Simulation summary

[r2SCAN+rVV10] one H2O molecule on freestanding N-doped porous graphene (pore of one missing six-atom ring, 6 substitutional N atoms at the rim) (remark: r2SCAN+rVV10 missed its lab check on the few such cases measured; only a gas that has settled in a well meets a barrier): relative energy of the membrane-crossing TS (free gas + sheet = 0) = -0.149 eV
[r2SCAN+rVV10] one CO molecule on free-standing monolayer h-BN with a ten-atom hole (two fused rings) whose 8 rim atoms each carry one H, the relaxed defect's two sides differ, and one is called the upper (remark: r2SCAN+rVV10 missed its lab check on the few such cases measured): relative energy of the membrane-crossing TS (free gas + sheet = 0) = 0.168 eV, adsorption energy (in its physisorption well on the upper side, negative if bound) = -0.140 eV, barrier to pass through the sheet from its physisorption well on the upper side = 0.31 eV